Simulation summary

PBE gives AlSb (F-43m) a density of 4.097 g/cm³, a nearest-neighbor distance averaged over all atoms of 2.695 angstrom, an a-axis length of 6.224 angstrom and an average Al-site bond length (4 nearest neighbors) of 2.695 angstrom. In experiments on it, the density is 4.3 g/cm³ and a = 6.136 Å (sphalerite, 298 K).

PBEsol gives Cu₂HgSiSe₄ (#82) (remark: doubtful: the gap is so narrow that the bands may be crossed or inverted) a calculated E_gap of 0.04 eV.

WC predicts that ordered Ba₀.₅Ca₀.₅TiO₃ (#99) (at the lattice parameters of BaSrTi₂O₆) has an average electron effective mass of 0.66 m₀.

PBE predicts that GeTi₃O₈ (#65) has an average electron effective mass of 0.86 m₀.

PBE+D3(BJ) predicts that Hf3ZrS6Se2 (Pm) (+1.5% biaxial strain in the (001) plane) has a harmonic mean of the directional hole effective masses of 0.603 m₀, an energy relative to the unstrained structure of 4.576 meV per atom and an average of the two in-plane principal stresses (tension taken as positive) of 2.252 GPa.

PW91 gives TiSi (titanium monosilicide) (#65) a calculated E_gap of 0.00 eV. In experiments on TiSi (Pnma), the band gap is 0 eV (metallic, no gap).

PBEsol predicts that Cs2S3 (Cmc21) (+2% biaxial strain in the (010) plane) (remark: without LO-TO splitting) has a highest Γ-point phonon frequency of 461 cm-1.

PBE predicts that ordered Sr₀.₅Ca₀.₅Ag₂O₂ (#5) has a density of 5.474 g/cm³, a nearest-neighbor distance averaged over all atoms of 2.136 angstrom, an a-axis length of 8.766 angstrom, a b-axis lattice constant of 9.017 angstrom, a lattice parameter c of 6.473 angstrom and a ∠(a, c) of the conventional cell of 132.4 degrees.